{"compound": "Na₅InS₄", "space_group": "P2₁/m", "method": "r²SCAN", "mean Bader effective charge Q_B of Na [e]": 0.85, "mean Bader effective charge Q_B of In [e]": 1.27, "mean Bader effective charge Q_B of S [e]": -1.38}